DFT results

* CePmO2Te (I4mm): DFT (r2SCAN) net moment μ_net not counting the promethium 4f electrons 1 μB per formula unit, magnetisation without the promethium 4f contribution 0.11 T
* CePmS3 (Pnma): DFT (r2SCAN) net moment μ_net not counting the promethium 4f electrons 0.00 μB per formula unit
* Rb2CePmSe4 (P2/m): r2SCAN+rVV10 net moment μ_net not counting the promethium 4f electrons 0.00 μB per formula unit
* Cs4CePm3S8 (R-3m): r2SCAN+rVV10 net moment μ_net not counting the promethium 4f electrons 1 μB per formula unit, magnetisation without the promethium 4f contribution 0.024 T